First-principles data

formula, space group, system, theory, result
V2GaC, P6_3/mmc, P_i, DFT-r2SCAN, binding energy of an extra phosphorus atom to the host lattice -2.58 eV; change in cell volume induced by one extra phosphorus atom 12.2 Å^3; change in total magnetic moment of the cell on adding one P atom 0.00 μB
MgV8O20, Pm, (001) face, r²SCAN+rVV10, specific surface energy 0.24 J m⁻²
Dy5InGe2, I4/mcm, -, DFT-r2SCAN, shear elastic modulus 43 GPa; Young's modulus E 106 GPa
Mg3Se2S, Cc, -, "derived from HSE06, and from the study of self-trapping (r²SCAN, with the carrier's self-interaction removed), with any spin-orbit correction", computed band gap (including any spin-orbit correction) minus the self-trapped hole level depth 3.08 eV